* amorphous SiOCN with 11% H (modelled as Si40O40N18C10H14), reaction Si-O + H2 → Si-H + H-O of one molecule with one Si-O bond, at one 1.63 Å bond picked as typical, with the attacked Si bonded to 3 O and 1 C, and the leaving O to 2 Si at an angle of 160° to the bond, with the molecule beside it, before it reacts: r2SCAN+rVV10 (remark: the glass is a bond-switching model) Si–O distance (attacked atom to leaving atom) 1.63 angstrom, distance from the molecule-derived attacking H to the attacked Si site 2.97 angstrom, attacking hydrogen–transferred hydrogen separation 0.74 angstrom, distance between the leaving O and the transferred H 2.63 angstrom
* non-crystalline Al$_2$SiO$_5$, reaction Si-O + H2O → Si-OH + H-O of one molecule with one Si-O bond, at one 1.6 Å bond picked as typical, with the attacked Si bonded to 4 O, and the leaving O to 2 Si at an angle of 137° to the bond, at the transition state: r2SCAN+rVV10 (remark: a learned potential made the glass; other bonds change too; the attacked bond doesn't fully break; a higher saddle may lie on the way) Si–O distance (attacked atom to leaving atom) 1.75 angstrom, interatomic distance from the attacked Si center to the O of the reacting molecule 2.20 angstrom, internuclear distance r from the transferred H to the O of the attacking molecule 2.10 angstrom, distance between the leaving O and the transferred H 0.98 angstrom
* fluorosilicate glass (SiOF) with 7 atomic percent fluorine (model composition Si$_{36}$F$_8$O$_{68}$), reaction Si-O + H2O → Si-OH + H-O of one molecule with one Si-O bond, at one 1.62 Å bond picked as typical, with the attacked Si bonded to 4 O, and the leaving O to 2 Si at an angle of 150° to the bond, with the molecule beside it, before it reacts: r2SCAN+rVV10 (remark: the glass is a bond-switching model) Si–O distance (attacked atom to leaving atom) 1.62 angstrom, interatomic distance from the attacked Si center to the O of the reacting molecule 3.70 angstrom, internuclear distance r from the transferred H to the O of the attacking molecule 0.97 angstrom, distance between the leaving O and the transferred H 3.88 angstrom
* non-crystalline Si$_4$O$_5$N$_2$, reaction Si-O + H2O → Si-OH + H-O of one molecule with one Si-O bond, at one 1.61 Å bond picked as typical, with the attacked Si bonded to 3 O and 1 N, and the leaving O to 2 Si at an angle of 149° to the bond, in the product: r2SCAN+rVV10 (remark: a learned potential made the glass; other bonds change too) Si–O distance (attacked atom to leaving atom) 2.75 angstrom, interatomic distance from the attacked Si center to the O of the reacting molecule 1.68 angstrom, internuclear distance r from the transferred H to the O of the attacking molecule 3.18 angstrom, distance between the leaving O and the transferred H 0.96 angstrom
* Si$_{32}$P$_4$O$_{74}$ model of phosphosilicate glass with one phosphorus atom per eight silicon atoms, reaction Si-O + HCl → Si-Cl + H-O of one molecule with one Si-O bond, at one 1.62 Å bond picked as typical, with the attacked Si bonded to 4 O, and the leaving O to 2 Si at an angle of 141° to the bond, at the transition state: r2SCAN+rVV10 (remark: the glass is a bond-switching model; other bonds change too; the highest of 2 saddles) Si–O distance (attacked atom to leaving atom) 2.33 angstrom, interatomic distance from the attacked Si center to the Cl of the reacting molecule 3.63 angstrom, internuclear distance r from the transferred H to the Cl of the attacking molecule 1.72 angstrom, distance between the leaving O and the transferred H 1.07 angstrom
* non-crystalline Zn$_2$SiO$_4$, reaction Si-O + H2O → Si-OH + H-O of one molecule with one Si-O bond, at one 1.65 Å bond picked as typical, with the attacked Si bonded to 4 O, and the leaving O to 1 Si and 2 Zn at angles of 117° and 134° to the bond, with the molecule beside it, before it reacts: r2SCAN+rVV10 (remark: a learned potential made the glass; other bonds change too) Si–O distance (attacked atom to leaving atom) 1.65 angstrom, interatomic distance from the attacked Si center to the O of the reacting molecule 4.75 angstrom, internuclear distance r from the transferred H to the O of the attacking molecule 1.04 angstrom, distance between the leaving O and the transferred H 3.78 angstrom
* non-crystalline Si$_2$N$_2$O, reaction Si-O + HF → Si-F + H-O of one molecule with one Si-O bond, at one 1.62 Å bond picked for a low transition state, with the attacked Si bonded to 2 O and 2 N, and the leaving O to 2 Si at an angle of 94° to the bond, in the product: r2SCAN+rVV10 (remark: a learned potential made the glass; other bonds change too; the molecule splits at another bond first; the attacked bond doesn't fully break) Si–O distance (attacked atom to leaving atom) 1.74 angstrom, interatomic distance from the attacked Si center to the F of the reacting molecule 2.07 angstrom, internuclear distance r from the transferred H to the F of the attacking molecule 2.11 angstrom, distance between the leaving O and the transferred H 0.97 angstrom
* non-crystalline SiOₓ of composition x = 1.5 (Si$_{44}$O$_{66}$ cell), reaction Si-O + H2O → Si-OH + H-O of one molecule with one Si-O bond, at one 1.65 Å bond picked for a low transition state, with the attacked Si bonded to 3 O and 1 Si, and the leaving O to 2 Si at an angle of 121° to the bond, with the molecule beside it, before it reacts: r2SCAN+rVV10 (remark: the glass is a bond-switching model) Si–O distance (attacked atom to leaving atom) 1.66 angstrom, interatomic distance from the attacked Si center to the O of the reacting molecule 2.53 angstrom, internuclear distance r from the transferred H to the O of the attacking molecule 0.97 angstrom, distance between the leaving O and the transferred H 2.36 angstrom